| compound | space group | case | method | remark | isotropic hyperfine interaction with the ²⁹Si nucleus [MHz] | anisotropic HF interaction constant b for ²⁹Si (defined by A∥ = a + 2b) [MHz] |
|---|---|---|---|---|---|---|
| 3C-SiC | - | substitutional Pt impurity at the Si site, 3C polytype, charge 0, spin 1, about Cs symmetry, nucleus: Si with 4 C at 1.84 to 1.88 Å, 3.13 Å from the atom with the most spin | r2SCAN on HSE06 geometries | the ground state is unsure; the isotropic part lacks core polarization | 3.83 | 0.22 |
| β-Si$_{3}$N$_{4}$ | No. 176 | substitutional Pd impurity at the Si site, charge -1, spin 3/2, about Cs symmetry, nucleus: Si with 4 N at 1.68 to 1.74 Å, 3.09 Å from the atom with the most spin | PBEsol on HSE06 geometries | the ground state is unsure; the isotropic part lacks core polarization | 0.69 | -0.41 |